PET-MAD-S 1.6 (machine-learned potential) predicts that silicon substituting for arsenic (SiAs) in luzonite (AsCu3S4) (1 out of 4) has a ΔE_sub of -2.13 eV.
r2SCAN predicts that the AlCuNbNi (110) surface in F-43m, #216 (8.5 Å slab) has a work function φ of 4.65 eV.
PBEsol gives N2NaTa in I-42d, #122 a conduction-band effective mass of 0.72 m₀.
LDA gives Ge6S4Se3Sn2Te in Cm, #8 a calculated bandgap of 0.16 eV.
HSE06 gives the LuS2Tl (11-20) surface in R-3m, #166 (5.8 Å slab) an ionization potential of 4.70 eV.
rev-vdW-DF2 gives a 2D sheet of I6InRu in C2, #5 (2-layer stack) a work function φ of 5.74 eV.
r2SCAN gives Mo4Cr9 in R-3m a density of 8.467 g cm⁻³, a mean NN distance of 2.446 Å, a lattice parameter along the a axis of 4.718 Å, a length of lattice vector c of 25.99 Å and an average distance from Mo to its 15 nearest neighbors of 2.805 Å.
GW (G₀W₀@r2SCAN) gives wurtz-stannite Cu2HgS4Si a calculated largest gap near EF of 1.240 eV and a calculated HOMO-LUMO gap of 1.240 eV.